Calculated properties

Within r2SCAN+rVV10, Cl-covered RuAl(110) at a coverage of 12.0 Cl atoms/nm², starting from the clean surface (1.00 nm² cell) (remark: a rebuilt layer, which a real surface needn't reach; from a provisional projection; r2SCAN+rVV10's magnetism here may be an artefact) is found to have a ⟨ICOHP⟩ of intact Ru–Al back bonds, before modification, surface Ru sites taking up 2 added Cl of -1.88 eV and a post-modification mean ICOHP of surviving back bonds to Al at surface Ru bonded to 2 added Cl of -0.86 eV.
Within r2SCAN+rVV10, AlN(0001), with NH2 on three in four of the top Al atoms and NH3 on the rest, after adsorbing 2.0 HCl per nm² (1.00 nm² cell) (remark: a rebuilt layer, which a real surface needn't reach; from a provisional projection; the polar slab has an unscreened field) is found to have a ⟨ICOHP⟩ of intact N–Al back bonds, before modification, surface N sites taking up 1 added H of -5.73 eV and a post-modification mean ICOHP of surviving back bonds to Al at surface N bonded to 1 added H of -5.57 eV.